Simulation summary

amorphous InGaZnO4, O atom (bonded to 1 In and 2 Zn; 3.90 Å from the defect) at interstitial H (charge +1; as a hydroxyl; nearest metals Zn at 2.3 Å, Zn at 2.6 Å, Zn at 2.6 Å, Zn at 2.7 Å and Ga at 2.8 Å) by DFT-r2SCAN (remark: not checked against measurements; a learned potential made the glass; without the cell's charged background, about 0.2 eV higher per unit of positive charge; with the core hole its sign may differ) → O 1s XPS binding energy shift (initial-state approximation) referenced to the mean of all O sites in the defect-free film -0.64 eV, O 1s binding energy shift without final-state effects, relative to the same atom in the absence of the defect -0.12 eV